DFT results

| Formula | Space group | System | Functional | Remark | Result |
|---|---|---|---|---|---|
| GaCu2LuS4 | I-4, no. 82 | - | PET-OMat-S (machine-learned potential) | - | shear modulus (Hill average) 18.11 GPa; Young's modulus (Hill average) 50.10 GPa; elastic constant C11 85.29 GPa; elastic constant C12 62.03 GPa; elastic constant C13 64.10 GPa; elastic constant C33 95.62 GPa |
| GaBaSi | P-6m2, no. 187 | - | DFT-HSE06 | - | formation energy -0.50 eV/atom |
| SnPd2Ca2 | Immm, no. 71 | - | WC | - | density of states within about 0.2 eV of the Fermi level 0.512 states/eV per atom |
| HgNa4Sb2 | R-3m, no. 166 | - | DFT-r2SCAN | - | theoretical smallest direct gap 1.221 eV |
| Cu3Ir4 | R3, no. 146 | at 10 GPa | DFT-HSE06 | - | lowest optical phonon at the zone centre (negative if imaginary) 110.2 cm⁻¹ |
| FeSrN | P4/nmm, no. 129 | - | MACE-MPA-0 (machine-learned potential) | doubtful: it relaxed to a cell whose proportions differ from the given one's by over 8% | volume 17.7 Å³/atom |
| ordered Cd0.25Hg0.75O | Pm, no. 6 | - | PET-MAD-S 1.6+D3(BJ) (machine-learned potential) | - | lowest optical phonon at the zone centre (negative if imaginary) 44.51 cm⁻¹ |
| HgCs2SiSe4 | I-4, no. 82 | - | PET-OMAD-S (machine-learned potential) | - | elastic constant C44 6.48 GPa; Poisson's ratio (Hill average) 0.363; longitudinal speed of sound in a polycrystal 2.464 km/s; transverse speed of sound in a polycrystal 1.141 km/s; elastic Debye temperature 119.7 K |